Calculated properties

The etch step (*N)2(*NH)SnF + HCl(g) → (*N)2SnClF···*NH2 (HCl adding across the Sn-N back bond (to *NH); Sn in place of the reacting Si atom) on β-Si3N4(0001) with 6.0 NH2 and 6.0 NH per nm² (1.50 nm² cell) was studied in r²SCAN+rVV10, where its d(Sn–Cl) of the new bond in the product equals 2.46 Å and its d(N–H) of the new bond in the product equals 1.05 Å.